Calculated properties

monoclinic W₂GeSi₃ (P2₁/m); HSE03+SOC; calculated band gap: 0.00 eV
(11-20)-oriented trigonal FeCoNi₂ surface (P-3m1), slab thickness = 7.4 Å; EV93; calculated band gap: 0.00 eV
(0001)-oriented trigonal Te surface (P3₁21), slab thickness = 6.0 Å; HSE; calculated band gap: 0.53 eV; vs experiment: bulk Te (P3121): band gap = 0.33 eV (0 K)
(1 1 0)-oriented tetragonal Mn₃Co₅Ni₂ surface (P4/mmm), slab thickness = 5.2 Å; HSE (remark: not the ground state); calculated band gap: 0.00 eV